GeSiO4 (C2221), (110) surface, 15.0 Å film by PBEsol => mean distance to the nearest neighbour 1.646 Å, distance between the film's outermost nuclei 13.83 Å, shortest distance between two atoms 1.603 Å
ScYCl$_6$ (R3), freestanding sheet, 1-layer slab by PBE => ionization potential 8.32 eV